Computed values

Q: What does DFT (PBEsol) give for orthorhombic Sc3CoPd2Ag3Zn3 (Imm2)?
A: The energy of formation is -0.39 eV per atom.